Relaxed structures from a DFT study of these cases:
- C on Ga's site with added H near the interface of Si3N4 on the polar faces of GaN
- C on Ga's site near the interface of Si3N4 on the polar faces of GaN

They can include metastable forms and reference structures, such as a clean host or a free molecule. Learned potentials proposed many of the starting structures, and made any amorphous part.

A periodic cell (CGa74H22N146Si50, charge +4), relaxed in r2SCAN:
293
Lattice="11.4786 0 0 -0.4415 11.4701 0 -0.2932 -0.2245 23.9293" pbc="T T T"
H 7.258 10.299 0.021
N 10.161 1.232 0.445
N 0.033 6.637 0.54
N 9.185 4.407 0.686
N 6.994 1.969 0.822
N 3.843 2.719 0.841
N 0.76 3.573 0.841
N 6.132 4.987 0.766
N 2.172 8.865 0.837
N 10.541 9.643 0.788
N 4.307 11.089 0.78
N 1.687 0.451 0.921
N 3.054 5.781 0.937
N 8.305 7.359 0.932
N 5.267 8.084 0.904
N 7.421 10.404 1.011
Ga 8.744 2.507 1.263
Ga 9.231 10.975 1.329
Ga 0.374 1.707 1.381
Ga 5.694 3.185 1.423
Ga 10.946 4.885 1.429
Ga 4.779 6.276 1.434
Ga 1.761 7.053 1.386
Ga 10.129 7.848 1.358
Ga 0.837 10.167 1.399
Ga 6.537 0.266 1.46
Ga 3.41 0.91 1.473
Ga 2.573 4.062 1.484
Ga 7.851 5.566 1.47
Ga 3.922 9.341 1.511
Ga 7.004 8.619 1.573
N 0.356 1.754 3.348
N 8.797 2.516 3.277
N 10.965 4.844 3.349
N 10.107 7.858 3.322
N 9.22 10.946 3.307
N 6.538 0.2 3.411
N 3.478 0.957 3.415
N 5.657 3.271 3.379
N 2.568 4.017 3.422
N 7.874 5.56 3.392
N 4.809 6.326 3.401
N 1.689 7.1 3.363
N 3.911 9.369 3.43
N 0.82 10.136 3.367
N 7.004 8.619 3.477
Ga 1.684 0.464 4
Ga 10.087 1.244 4
Ga 7.014 2.001 3.967
Ga 3.905 2.746 4.037
Ga 0.795 3.526 4.013
Ga 9.208 4.279 3.996
Ga 6.106 5.04 4.035
Ga 3.019 5.822 4.007
Ga -0.058 6.612 4.03
Ga 8.352 7.344 4.03
Ga 2.125 8.872 4.041
Ga 10.53 9.659 3.981
Ga 7.459 10.43 4.024
Ga 5.237 8.096 4.079
Ga 4.35 11.163 4.068
N 7.005 1.994 5.939
N 10.536 9.668 5.944
N 1.69 0.474 5.97
N 10.093 1.237 5.964
N 3.9 2.76 5.985
N 0.801 3.532 5.973
N 9.211 4.291 5.957
N 6.115 5.049 5.983
N 3.008 5.829 5.976
N -0.074 6.598 5.985
N 8.35 7.356 5.98
N 5.239 8.107 6.022
N 2.126 8.881 5.998
N 7.458 10.414 5.986
N 4.343 11.168 6.012
Ga 6.562 0.214 6.603
Ga 3.45 0.98 6.622
Ga 0.379 1.746 6.625
Ga 8.759 2.501 6.584
Ga 5.675 3.253 6.592
Ga 2.574 4.038 6.604
Ga 10.972 4.809 6.609
Ga 7.884 5.571 6.581
Ga 4.777 6.312 6.611
Ga 1.69 7.099 6.629
Ga 10.105 7.906 6.598
Ga 7.019 8.627 6.61
Ga 3.897 9.38 6.62
Ga 0.811 10.173 6.631
Ga 9.222 10.928 6.615
N 8.75 2.503 8.54
N 5.67 3.251 8.55
N 7.883 5.594 8.546
N 6.554 0.19 8.573
N 3.458 0.987 8.581
N 0.391 1.751 8.604
N 2.574 4.038 8.567
N 10.973 4.824 8.594
N 4.767 6.301 8.567
N 1.654 7.101 8.613
N 10.115 7.963 8.568
N 7.038 8.608 8.597
N 3.896 9.357 8.568
N 0.822 10.182 8.614
N 9.226 10.931 8.585
Ga 9.184 4.289 9.128
Ga 6.114 5.033 9.146
Ga 5.244 8.087 9.142
Ga 10.088 1.252 9.19
Ga 6.987 1.981 9.181
Ga 3.9 2.771 9.208
Ga 0.833 3.533 9.227
Ga 2.987 5.816 9.202
Ga -0.136 6.638 9.171
Ga 8.403 7.353 9.15
Ga 2.13 8.886 9.223
Ga 7.464 10.412 9.19
Ga 4.321 11.15 9.168
Ga 1.722 0.479 9.281
Ga 10.558 9.726 9.303
N 10.07 1.292 11.132
N 9.159 4.311 11.064
N 6.112 5.007 11.107
N 5.307 8.039 11.083
N 4.277 11.092 11.111
N 6.977 1.951 11.157
N 3.894 2.797 11.173
N 0.828 3.559 11.233
N 2.925 5.844 11.158
N 11.068 6.741 11.216
N 8.673 7.312 11.184
N 2.136 8.852 11.186
N 7.476 10.386 11.169
N 1.759 0.492 11.279
N 10.623 9.96 11.372
Ga 6.478 0.14 11.704
Ga 8.743 2.539 11.706
Ga 10.906 4.758 11.68
Ga 4.755 6.268 11.704
Ga 7.052 8.608 11.718
Ga 3.957 9.28 11.74
Ga 5.663 3.216 11.78
Ga 7.823 5.508 11.76
Ga 1.62 7.116 11.827
C 9.907 7.233 11.849
H 10.371 9.068 11.773
Ga 3.529 1.002 11.851
Ga 0.358 1.73 11.857
Ga 2.595 4.073 11.927
Ga 9.116 11.101 11.914
Ga 1.011 10.194 12.037
N 9.935 7.532 13.201
H 0.199 1.54 13.392
N 6.104 -0.045 13.53
H 3.882 1.159 13.456
N 8.933 2.919 13.558
N 10.789 5.115 13.593
N 4.979 6.086 13.594
N 6.96 8.231 13.558
N 8.037 5.698 13.665
N 1.407 7.114 13.727
N 4.059 8.67 13.732
N 2.945 4.248 13.806
N 9.028 -0.013 13.939
N 5.578 3.131 13.858
H -0.04 4.432 14.035
N 1.578 9.801 13.956
H 6.546 3.369 14.101
Si 9.126 4.511 14.121
Si 8.325 7.346 14.086
H 4.271 9.609 14.109
Si -0.173 6.723 14.201
Si 5.465 7.587 14.187
Si 4.559 4.624 14.355
Si 5.556 1.298 14.528
H 0.453 2.62 14.475
Si 2.398 8.333 14.482
H 9.326 10.963 14.493
Si 6.953 11.175 14.609
Si 8.818 1.695 14.729
N 0.545 3.373 15.165
Si 0.906 10.586 15.248
N 7.228 1.359 15.261
Si 2.165 3.885 15.277
N 1.521 0.792 15.492
N 8.53 7.895 15.738
N 10.679 10.615 15.658
N 9.196 4.293 15.78
N 4.645 0.438 15.89
N 10.087 1.808 15.918
N 3.355 2.728 15.858
N -0.406 6.784 15.932
N 5.721 7.625 15.889
N 6.593 10.157 15.901
N 4.715 4.815 16.082
Si 10.61 3.423 16.197
N 2.825 8.018 16.156
Si -0.106 0.779 16.272
Si 3.015 1.153 16.277
H 9.036 5.083 16.392
N 1.955 5.25 16.384
Si 7.066 8.583 16.398
Si 9.812 7.581 16.855
Si 4.401 7.905 16.894
N 1.301 10.004 16.88
Si 5.279 10.852 16.9
Si 4.547 3.326 16.976
H 6.43 2.044 17.055
Si 0.495 5.739 17.126
Si 3.453 5.384 17.194
Si -0.351 10.177 17.286
N 4.26 9.557 17.509
N 11.083 4.206 17.613
Si 2.523 9.148 17.595
N 5.688 2.323 17.706
H 6.813 6.013 17.817
N 2.588 1.334 17.924
N 10.299 8.897 17.91
N -0.134 0.292 17.992
N 9.399 6.429 18.046
N 4.074 6.683 18.091
N 7.123 8.743 18.116
N 6.854 0.097 18.153
N 3.495 3.985 18.187
H 2.027 0.599 18.33
N 0.602 6.748 18.545
H 8.757 2.127 18.654
Si 7.935 5.967 18.768
Si 2.671 2.708 18.938
Si 7.385 10.345 18.857
Si 5.916 1.247 19.143
N 9.664 2.191 19.111
Si 10.077 3.868 19.059
N 8.376 4.416 19.333
Si 10.573 6.499 19.341
N 2.118 8.833 19.32
Si 10.377 0.669 19.414
N 8.987 10.659 19.484
Si 10.108 9.289 19.614
Si 6.517 8.116 19.69
Si 4.286 6.266 19.816
N 4.987 -0.086 19.947
Si 1.608 7.254 19.911
N 1.308 3.012 19.977
N 3.828 2.282 20.107
N 5.436 4.89 20.149
N 10.952 4.978 20.064
N 7.522 6.854 20.222
N 6.408 2.466 20.342
N 2.567 5.849 20.253
N 9.889 7.756 20.292
N 4.911 7.908 20.252
N 6.652 9.738 20.294
Si 7.132 4.027 20.434
N 2.147 0.302 20.504
Si 1.146 4.644 20.617
N -0.026 9.865 20.572
Si 1.727 10.046 20.573
Si 3.782 0.723 20.793
Si 4.9 3.358 20.75
Si 4.791 9.715 20.796
N 10.992 0.912 21.135
Si 1.131 1.574 21.061
H -0.396 10.663 21.11
N 0.676 7.349 21.519
Si 8.698 7.352 21.476
H 0.163 8.23 21.501
N 3.144 9.858 21.668
Si 7.268 10.085 21.903
N 8.366 0.275 22.138
N 7.366 4.291 22.169
N 0.787 4.821 22.325
N 8.211 8.733 22.309
N 4.521 3.627 22.408
N 9.552 6.012 22.353
N 5.539 10.133 22.39
H 7.564 0.81 22.492
N 4.085 0.925 22.469
Si 9.805 1.248 22.501
N 10.127 3.026 22.514
N 1.673 2.273 22.552
H 5.493 6.112 22.552
Si -0.164 6.227 22.65
Si 8.97 4.384 22.841
Si 5.79 4.719 22.946
Si 3.438 2.393 23.05
Si 0.378 3.342 23.047
Si 4.063 10.813 22.959
H 1.943 8.639 23.744
H 10.178 9.401 23.696
H 5.015 7.914 23.813
H 7.953 7.287 23.851

A periodic cell (CGa74H22N146Si50), relaxed in r2SCAN:
293
Lattice="11.4786 0 0 -0.4415 11.4701 0 -0.2932 -0.2245 23.9293" pbc="T T T"
H 7.286 10.275 0.027
N 10.167 1.226 0.447
N 0.039 6.625 0.54
N 9.187 4.401 0.685
N 1.697 0.423 0.84
N 7.002 1.955 0.804
N 3.848 2.706 0.843
N 0.77 3.563 0.835
N 6.142 4.972 0.77
N 2.18 8.849 0.836
N 10.549 9.629 0.79
N 4.31 11.084 0.783
N 3.071 5.768 0.867
N 8.315 7.349 0.933
N 5.279 8.07 0.904
N 7.432 10.392 1.018
Ga 8.747 2.491 1.26
Ga 9.245 10.964 1.332
Ga 0.414 1.67 1.359
Ga 5.702 3.162 1.418
Ga 10.956 4.867 1.421
Ga 4.765 6.253 1.426
Ga 1.794 7.019 1.365
Ga 10.146 7.832 1.356
Ga 0.853 10.175 1.393
Ga 6.541 0.26 1.452
Ga 3.382 0.893 1.463
Ga 2.594 4.077 1.467
Ga 7.855 5.554 1.469
Ga 3.931 9.329 1.499
Ga 7.012 8.605 1.575
N 0.369 1.719 3.339
N 8.811 2.487 3.278
N 10.98 4.813 3.342
N 10.122 7.83 3.318
N 9.235 10.919 3.312
N 6.55 0.178 3.409
N 3.487 0.931 3.413
N 5.67 3.246 3.379
N 2.587 3.983 3.406
N 7.891 5.537 3.388
N 4.837 6.301 3.395
N 1.711 7.073 3.352
N 3.929 9.347 3.419
N 0.828 10.106 3.366
N 7.022 8.597 3.478
Ga 1.695 0.43 4.002
Ga 10.107 1.218 4.005
Ga 7.027 1.978 3.971
Ga 3.917 2.717 4.038
Ga 0.821 3.486 3.995
Ga 9.222 4.251 3.992
Ga 6.125 5.014 4.038
Ga 3.045 5.786 3.983
Ga -0.033 6.582 4.018
Ga 8.371 7.318 4.034
Ga 2.138 8.847 4.025
Ga 10.546 9.627 3.99
Ga 7.472 10.409 4.029
Ga 5.25 8.068 4.075
Ga 4.359 11.141 4.066
N 7.025 1.964 5.943
N 0.837 3.47 5.945
N 9.224 4.251 5.943
N 3.056 5.771 5.941
N 1.701 0.421 5.977
N 10.108 1.192 5.972
N 3.924 2.716 5.99
N 6.152 5.014 5.983
N -0.037 6.548 5.96
N 8.372 7.324 5.976
N 5.258 8.076 6.013
N 2.15 8.859 5.971
N 10.544 9.614 5.953
N 7.473 10.388 5.986
N 4.359 11.137 6.009
Ga 6.574 0.187 6.612
Ga 3.458 0.939 6.635
Ga 0.397 1.701 6.639
Ga 8.781 2.466 6.6
Ga 5.695 3.225 6.607
Ga 2.595 3.996 6.609
Ga 11.004 4.743 6.576
Ga 7.917 5.545 6.604
Ga 4.81 6.275 6.611
Ga 1.751 7.057 6.576
Ga 10.139 7.837 6.62
Ga 7.038 8.596 6.617
Ga 3.914 9.348 6.623
Ga 0.817 10.115 6.646
Ga 9.238 10.877 6.64
N 11.018 4.706 8.501
N 1.79 7.056 8.492
N 6.555 0.176 8.572
N 3.446 0.932 8.593
N 0.403 1.678 8.609
N 8.778 2.463 8.555
N 5.691 3.227 8.56
N 2.598 3.983 8.567
N 7.934 5.584 8.563
N 4.83 6.262 8.552
N 10.182 7.829 8.572
N 7.052 8.592 8.578
N 3.915 9.329 8.562
N 0.803 10.09 8.632
N 9.239 10.853 8.612
Ga 9.249 4.272 9.132
Ga 0.042 6.495 9.119
Ga 5.263 8.054 9.145
Ga 10.104 1.185 9.218
Ga 7.01 1.961 9.199
Ga 3.917 2.719 9.227
Ga 6.174 5.008 9.174
Ga 3.051 5.764 9.209
Ga 8.44 7.37 9.216
Ga 2.149 8.808 9.223
Ga 7.449 10.39 9.213
Ga 4.325 11.115 9.186
Ga 1.703 0.385 9.3
Ga 0.857 3.465 9.264
Ga 10.535 9.575 9.344
N 0.276 6.28 10.921
N 9.247 4.326 11.056
N 6.257 5.006 11.126
N 3.142 5.732 11.144
N 5.281 8.034 11.081
N 4.26 11.066 11.122
N 10.06 1.191 11.162
N 7.005 1.963 11.166
N 3.931 2.704 11.182
N 8.553 7.588 11.214
N 2.146 8.768 11.18
N 7.381 10.434 11.175
N 1.67 0.294 11.282
N 0.878 3.376 11.268
H 10.637 7.45 11.476
N 10.338 9.52 11.479
Ga 11.041 4.766 11.642
Ga 6.436 0.181 11.726
Ga 8.788 2.555 11.703
Ga 7.998 5.673 11.721
Ga 4.882 6.23 11.713
Ga 6.989 8.648 11.727
Ga 3.925 9.251 11.741
Ga 5.697 3.228 11.777
Ga 1.76 6.946 11.785
Ga 3.451 0.907 11.875
Ga 0.357 1.612 11.89
Ga 2.635 4.004 11.909
C 9.877 8.104 11.896
Ga 9.062 10.987 11.934
Ga 0.88 9.967 12.048
H 3.657 1.088 13.449
H 0.176 1.425 13.426
N 9.888 7.922 13.386
N 6.073 0.038 13.562
N 8.93 2.973 13.553
N 10.758 5.245 13.553
N 8.076 5.819 13.641
N 5.023 6.104 13.615
N 6.917 8.325 13.6
N 1.375 7.139 13.694
N 4.024 8.678 13.744
N 2.947 4.284 13.788
N 5.567 3.147 13.877
N 8.994 0.012 13.955
H -0.035 4.624 14.021
N 1.523 9.796 13.971
H 6.537 3.397 14.105
Si 9.136 4.602 14.075
Si -0.266 6.898 14.132
Si 8.338 7.478 14.098
H 4.224 9.618 14.121
Si 5.455 7.62 14.205
H 0.417 2.683 14.41
Si 4.544 4.657 14.359
Si 2.352 8.327 14.477
H 9.293 10.988 14.507
Si 5.587 1.361 14.6
Si 6.928 11.203 14.629
Si 8.815 1.74 14.72
N 0.526 3.425 15.108
Si 2.155 3.917 15.243
N 7.239 1.4 15.3
Si 0.873 10.61 15.254
N 1.504 0.816 15.508
N 9.185 4.347 15.738
N 10.649 10.66 15.675
N 3.341 2.751 15.847
N 8.468 7.925 15.796
N 4.635 0.475 15.912
N 10.083 1.854 15.91
N -0.434 6.859 15.915
N 5.678 7.659 15.912
N 6.556 10.193 15.925
Si 10.6 3.479 16.149
N 4.686 4.843 16.091
N 2.784 8.047 16.165
Si -0.119 0.821 16.279
Si 3.001 1.189 16.283
H 9.039 5.137 16.353
N 1.929 5.277 16.362
Si 7.021 8.612 16.423
Si 9.783 7.624 16.858
Si 4.356 7.934 16.902
N 1.27 10.039 16.893
Si 5.245 10.876 16.923
Si 4.511 3.354 16.983
H 6.404 2.086 17.069
Si 0.471 5.801 17.085
Si 3.413 5.404 17.193
Si -0.38 10.216 17.297
N 4.226 9.584 17.528
N 11.062 4.245 17.578
Si 2.49 9.174 17.598
N 5.67 2.376 17.722
H 6.792 6.054 17.818
N 2.578 1.359 17.931
N 10.276 8.935 17.926
N -0.156 0.332 18.001
N 9.379 6.457 18.041
N 4.036 6.704 18.096
N 7.085 8.777 18.137
N 6.838 0.131 18.169
N 3.46 4.013 18.193
H 2.039 0.614 18.346
N 0.585 6.778 18.534
H 8.735 2.156 18.66
Si 7.915 6.002 18.767
Si 2.653 2.737 18.939
Si 7.361 10.371 18.873
Si 10.058 3.904 19.025
Si 5.9 1.284 19.15
N 9.645 2.224 19.109
N 8.347 4.44 19.314
Si 10.553 6.529 19.329
N 2.092 8.856 19.329
Si 10.354 0.699 19.418
N 8.966 10.687 19.499
Si 10.093 9.306 19.635
Si 6.494 8.13 19.706
Si 4.26 6.281 19.816
N 4.967 -0.058 19.949
Si 1.583 7.273 19.915
N 1.276 3.029 19.962
N 10.923 5 20.045
N 3.798 2.309 20.125
N 5.412 4.908 20.161
N 7.491 6.863 20.227
N 2.54 5.865 20.251
N 9.885 7.773 20.293
N 4.886 7.927 20.26
N 6.631 9.758 20.308
N 6.394 2.485 20.361
Si 7.109 4.052 20.426
N 2.133 0.321 20.509
Si 1.108 4.66 20.601
N -0.042 9.893 20.589
Si 1.707 10.065 20.583
Si 3.767 0.745 20.797
Si 4.888 3.374 20.756
Si 4.771 9.739 20.799
N 10.98 0.938 21.134
Si 1.121 1.601 21.056
H -0.401 10.709 21.104
N 0.688 7.369 21.542
Si 8.688 7.37 21.457
H 0.145 8.232 21.506
N 3.13 9.876 21.673
Si 7.252 10.094 21.91
N 8.358 0.284 22.152
N 7.363 4.306 22.167
N 0.762 4.83 22.31
N 8.2 8.745 22.308
N 4.519 3.635 22.418
N 9.542 6.028 22.355
N 5.524 10.143 22.398
H 7.562 0.816 22.526
N 4.076 0.935 22.473
Si 9.8 1.256 22.505
N 1.676 2.302 22.537
N 10.12 3.032 22.521
H 5.494 6.116 22.574
Si -0.169 6.24 22.642
Si 8.968 4.395 22.836
Si 0.381 3.353 23.043
Si 5.79 4.718 22.951
Si 4.048 10.823 22.96
Si 3.431 2.402 23.051
H 1.945 8.627 23.743
H 10.185 9.392 23.698
H 5.029 7.899 23.814
H 7.966 7.273 23.851

A periodic cell (CGa74H22N146Si50, charge +1, net moment 1 μB), relaxed in r2SCAN:
293
Lattice="11.4786 0 0 -0.4415 11.4701 0 -0.2932 -0.2245 23.9293" pbc="T T T"
H 7.242 10.303 0.02
N 10.163 1.223 0.442
N 0.034 6.62 0.545
N 9.186 4.395 0.683
N 1.689 0.421 0.843
N 6.994 1.957 0.791
N 3.841 2.705 0.841
N 0.765 3.556 0.836
N 6.133 4.972 0.764
N 2.17 8.847 0.827
N 10.541 9.625 0.782
N 4.305 11.084 0.781
N 3.061 5.763 0.859
N 8.307 7.344 0.923
N 5.264 8.068 0.883
N 7.419 10.397 1.009
Ga 8.738 2.489 1.243
Ga 10.136 7.829 1.342
Ga 9.234 10.963 1.309
Ga 6.529 0.267 1.443
Ga 0.406 1.67 1.351
Ga 5.694 3.162 1.405
Ga 10.952 4.862 1.413
Ga 4.754 6.252 1.408
Ga 1.79 7.017 1.354
Ga 0.844 10.171 1.38
Ga 3.377 0.893 1.451
Ga 2.586 4.075 1.463
Ga 7.847 5.548 1.453
Ga 6.997 8.605 1.542
Ga 3.921 9.329 1.483
N 0.358 1.727 3.33
N 8.796 2.49 3.263
N 10.969 4.812 3.333
N 1.7 7.073 3.342
N 10.107 7.83 3.31
N 9.221 10.923 3.297
N 6.531 0.186 3.397
N 3.477 0.935 3.403
N 5.656 3.245 3.366
N 2.574 3.987 3.406
N 7.875 5.53 3.372
N 4.818 6.303 3.379
N 6.999 8.599 3.448
N 3.914 9.352 3.404
N 0.816 10.108 3.363
Ga 1.685 0.441 3.97
Ga 10.093 1.228 3.975
Ga 7.013 1.983 3.955
Ga 3.905 2.72 4.025
Ga 0.808 3.492 3.99
Ga 9.211 4.251 3.972
Ga 6.102 5.013 4.012
Ga 3.031 5.79 3.976
Ga -0.042 6.579 3.993
Ga 8.341 7.316 3.991
Ga 5.23 8.068 4.05
Ga 2.131 8.843 4.002
Ga 10.531 9.63 3.961
Ga 7.449 10.412 3.986
Ga 4.345 11.143 4.052
N 10.097 1.215 5.946
N 7.01 1.969 5.931
N 0.817 3.483 5.949
N 9.217 4.254 5.924
N 3.029 5.786 5.944
N -0.049 6.546 5.942
N 8.326 7.317 5.931
N 7.444 10.397 5.942
N 1.693 0.445 5.952
N 3.905 2.724 5.979
N 6.113 5.011 5.954
N 5.229 8.078 5.986
N 2.144 8.851 5.957
N 10.527 9.622 5.952
N 4.343 11.142 6
Ga 10.089 7.806 6.521
Ga 9.19 10.915 6.55
Ga 6.557 0.194 6.598
Ga 3.451 0.95 6.621
Ga 0.383 1.711 6.62
Ga 8.761 2.478 6.583
Ga 5.676 3.227 6.59
Ga 2.582 4.005 6.595
Ga 10.983 4.753 6.573
Ga 7.88 5.526 6.554
Ga 4.792 6.282 6.597
Ga 1.724 7.064 6.581
Ga 7.004 8.607 6.57
Ga 3.905 9.352 6.612
Ga 0.842 10.137 6.559
N 8.766 2.468 8.541
N 5.668 3.216 8.544
N 11 4.752 8.528
N 7.883 5.531 8.482
N 4.8 6.273 8.546
N 1.728 7.074 8.529
N 10.098 7.81 8.487
N 7.004 8.62 8.507
N 6.553 0.177 8.565
N 3.438 0.942 8.582
N 0.391 1.697 8.602
N 2.581 4.002 8.558
N 3.89 9.34 8.557
N 0.826 10.123 8.58
N 9.203 10.896 8.554
Ga 10.523 9.594 8.837
Ga 9.207 4.281 9.119
Ga -0.036 6.553 9.09
Ga 5.248 8.067 9.145
Ga 10.092 1.212 9.208
Ga 6.995 1.963 9.191
Ga 3.901 2.732 9.213
Ga 0.843 3.488 9.238
Ga 6.138 4.997 9.162
Ga 3.03 5.782 9.194
Ga 8.313 7.318 9.159
Ga 2.143 8.836 9.235
Ga 7.435 10.375 9.207
Ga 4.322 11.126 9.177
Ga 1.704 0.422 9.296
N 9.21 4.328 11.048
N 0.009 6.558 11.016
N 8.319 7.344 11.012
N 10.069 1.235 11.148
N 6.147 4.961 11.115
N 3.016 5.799 11.144
N 5.253 8.05 11.078
N 4.278 11.089 11.118
N 6.997 1.952 11.163
N 3.895 2.746 11.168
N 0.84 3.503 11.244
N 2.14 8.845 11.2
N 7.446 10.402 11.177
N 1.71 0.397 11.279
H 10.704 7.154 11.299
Ga 10.965 4.82 11.648
Ga 6.47 0.151 11.728
Ga 8.767 2.574 11.701
Ga 7.895 5.655 11.681
Ga 4.824 6.25 11.699
Ga 7.064 8.554 11.681
Ga 3.959 9.274 11.746
Ga 5.668 3.211 11.774
Ga 1.711 7.058 11.814
Ga 3.495 0.966 11.864
Ga 0.358 1.695 11.869
Ga 2.616 4.047 11.924
Ga 9.04 11.1 12.006
N 10.564 9.825 12.198
Ga 1.059 10.134 12.17
C 9.942 8.934 12.881
H 3.725 1.113 13.447
H 0.211 1.506 13.404
N 6.099 0.031 13.566
N 8.955 2.975 13.557
N 10.81 5.25 13.578
N 8.121 5.802 13.627
N 5.022 6.107 13.603
N 10.032 7.884 13.64
N 6.974 8.295 13.594
N 1.454 7.16 13.739
N 2.952 4.287 13.798
N 4.088 8.691 13.754
N 5.569 3.143 13.866
N 9.001 0.054 13.984
H -0.006 4.574 14.018
N 1.658 9.836 14.041
H 6.542 3.389 14.084
Si 9.166 4.593 14.087
H 4.304 9.633 14.121
Si 8.332 7.412 14.155
Si 5.497 7.614 14.2
Si -0.115 6.817 14.282
H 0.444 2.671 14.439
Si 4.558 4.658 14.358
Si 2.448 8.351 14.52
H 9.311 11.029 14.516
Si 5.581 1.357 14.596
Si 8.816 1.762 14.748
Si 6.94 11.218 14.654
N 0.547 3.424 15.126
N 7.235 1.416 15.311
Si 2.18 3.906 15.265
Si 0.926 10.61 15.302
N 1.517 0.819 15.525
N 9.222 4.341 15.749
N 10.688 10.633 15.685
N 3.372 2.74 15.848
N 8.485 7.882 15.839
N 4.65 0.46 15.919
N 10.1 1.847 15.923
N 5.707 7.652 15.912
N 6.588 10.187 15.937
N -0.377 6.802 16.002
N 4.71 4.836 16.089
Si 10.628 3.465 16.177
N 2.824 8.032 16.196
Si -0.108 0.801 16.295
Si 3.021 1.184 16.296
H 9.05 5.116 16.377
N 1.955 5.261 16.39
Si 7.044 8.603 16.445
Si 9.81 7.592 16.902
Si 4.397 7.923 16.925
N 1.303 10.032 16.931
Si 5.269 10.87 16.939
Si 4.54 3.345 16.989
H 6.425 2.07 17.077
Si 3.45 5.397 17.206
Si 0.51 5.749 17.164
Si -0.355 10.197 17.319
N 4.26 9.574 17.548
N 11.087 4.211 17.615
Si 2.526 9.162 17.631
N 5.693 2.363 17.73
H 6.82 6.039 17.829
N 2.59 1.357 17.938
N 10.305 8.913 17.945
N -0.147 0.314 18.011
N 9.404 6.43 18.076
N 4.077 6.691 18.113
N 6.859 0.122 18.182
N 3.49 4.004 18.198
N 7.099 8.766 18.154
H 2.055 0.611 18.355
N 0.612 6.75 18.587
H 8.739 2.137 18.676
Si 7.932 5.985 18.791
Si 2.674 2.733 18.946
Si 7.377 10.36 18.889
N 9.65 2.202 19.125
Si 10.068 3.88 19.059
Si 5.915 1.274 19.162
N 8.362 4.422 19.334
Si 10.364 0.681 19.431
Si 10.572 6.508 19.372
N 2.118 8.839 19.352
N 8.984 10.667 19.509
Si 6.509 8.12 19.724
Si 10.112 9.29 19.656
Si 4.285 6.267 19.837
N 4.98 -0.072 19.955
N 1.299 3.022 19.971
Si 1.611 7.26 19.955
N 3.82 2.295 20.122
N 10.936 4.975 20.075
N 5.434 4.894 20.171
N 7.505 6.853 20.243
N 2.57 5.851 20.277
N 9.902 7.761 20.317
N 4.902 7.916 20.279
N 6.644 9.748 20.32
N 6.409 2.468 20.376
Si 7.121 4.034 20.439
N 2.147 0.312 20.511
Si 1.131 4.647 20.621
N -0.024 9.881 20.603
Si 1.723 10.057 20.596
Si 3.78 0.735 20.799
Si 4.903 3.36 20.763
Si 4.785 9.729 20.81
N 10.993 0.927 21.139
Si 1.134 1.589 21.059
H -0.383 10.698 21.117
Si 8.698 7.362 21.473
H 0.167 8.225 21.527
N 0.706 7.36 21.567
N 3.142 9.868 21.685
Si 7.265 10.088 21.921
N 8.366 0.279 22.145
N 7.368 4.298 22.175
N 0.776 4.822 22.326
N 8.211 8.738 22.32
N 4.519 3.631 22.418
N 9.55 6.018 22.363
N 5.535 10.141 22.409
H 7.564 0.82 22.491
N 4.083 0.933 22.475
Si 9.805 1.251 22.501
N 1.68 2.292 22.541
N 10.125 3.026 22.519
H 5.499 6.115 22.567
Si -0.161 6.229 22.652
Si 8.973 4.387 22.837
Si 5.79 4.717 22.945
Si 3.432 2.399 23.049
Si 0.384 3.343 23.044
Si 4.056 10.821 22.962
H 1.934 8.624 23.734
H 10.176 9.385 23.689
H 7.962 7.268 23.841
H 5.005 7.895 23.792
